DFT results

A Na(K) center in monoclinic Rb₃KAg₂Sb₂ (rubidium potassium silver antimonide) (Pm) (1 in 4) was studied in r2SCAN+D3(BJ)-ATM+SOC, where its computed max. energy gap near EF equals 1.391 eV and its computed energy gap between occupied and unoccupied states equals 1.391 eV.
rhombohedral Sc₄Al₃N₇ (scandium aluminum nitride) (R3m) was studied in DFT-LDA, where its computed max. energy gap near EF equals 0.212 eV and its computed energy gap between occupied and unoccupied states equals 0.212 eV.
rhombohedral CsICl₆ (R3̄m) was studied in r2SCAN+rVV10, where its computed max. energy gap near EF equals 2.307 eV and its computed energy gap between occupied and unoccupied states equals 2.307 eV.
A neutral Nbᵢ center in trigonal Ba₃MgTaNbO₉ (P3m1) (30-atom cell) was studied in DFT-LDA (remark: doubtful: the moment doesn't fit the electron count, so bands are partly filled on this k-mesh), where its computed max. energy gap near EF equals 1.380 eV and its computed energy gap between occupied and unoccupied states equals 0.000 eV.
Within rev-vdW-DF2, a Bi(Te) center (3-fold site) in orthorhombic BaYAgTe₃ (barium yttrium silver telluride) (Cmcm) (1 in 18) is found to have a computed max. energy gap near EF of 0.525 eV and a computed energy gap between occupied and unoccupied states of 0.000 eV.
Within DD-r2SCANH, Mg substituting for Bi (site 2 of 2) in SrBi2O4 (C2/m) (1 in 8) (remark: doubtful) is found to have a computed max. energy gap near EF of 3.104 eV.
Within DD-r2SCANH, tetragonal Zn₄S₂SeTe (I4̄) is found to have a computed max. energy gap near EF of 2.959 eV and a computed energy gap between occupied and unoccupied states of 2.959 eV.
rhombohedral NaAgTl₂F₆ (sodium silver thallium fluoride) (R3) was studied in HSE, where its computed max. energy gap near EF equals 3.793 eV and its computed energy gap between occupied and unoccupied states equals 3.793 eV.
An In(Al) center in trigonal CrAlF₆ (chromium aluminum fluoride) (P3̄1c) (1 in 6) was studied in HSE, where its computed max. energy gap near EF equals 5.529 eV, its computed energy gap between occupied and unoccupied states equals 5.529 eV, its M_tot per cell equals 18 μB and its maximum site-projected spin moment equals 2.563 μB.
Within AM05, orthorhombic Sc₃In₂AlN₆ (scandium indium aluminum nitride) (Amm2) is found to have a computed max. energy gap near EF of 0.774 eV and a computed energy gap between occupied and unoccupied states of 0.774 eV.
Within HSE, a neutral V(O) center (site 1 of 3) in monoclinic CaFeTaO₅ (calcium iron tantalum oxide) (C2/c) (32-atom cell) is found to have a computed max. energy gap near EF of 1.408 eV, a computed energy gap between occupied and unoccupied states of 0.433 eV, a M_tot per cell of 2 μB and a maximum site-projected spin moment of 4.120 μB.
Within PBEsol0, a neutral As(Sb) center (site 2 of 2) in triclinic Ga₇As₅Sb₂ (P1) (28-atom cell) is found to have a computed max. energy gap near EF of 1.354 eV and a computed energy gap between occupied and unoccupied states of 1.354 eV.